Calculated properties

| compound | symmetry | case | functional | remark | calculated electronic band gap [eV] | experiment |
|---|---|---|---|---|---|---|
| Cu3Ni3Sn2 | Pm | +2.4% biaxial strain in the (010) plane | r²SCAN-L | - | 0.00 | - |
| ZrCeSbO₆ | P312, No. 149 | - | HSE06 | doubtful | 2.01 | - |
| NiO | Fm-3m | -0.8% biaxial strain in the (001) plane | HSEsol | not the ground state | 2.71 | unstrained NiO (NaCl type, Fm-3m): band gap = 4.0 eV (approximate experimental value) |
| Y3LuC3 | Cc | - | HSE06 | - | 1.13 | - |
| Sn₃CdSe₄ | R3̄m, No. 166 | 25% unlike-species pairs, R3m ordering | PBEsol | - | 0.00 | - |
| Cu₂SiSe₃ | Cmc2₁, No. 36 | - | MVS | - | 1.33 | - |
| Zr₆CBi | R3̄, No. 148 | in the Zr₆CSb lattice | HSE06 | - | 0.00 | - |
| Re₂S₂SeTe | Pm, No. 6 | - | HSE12s | - | 0.00 | - |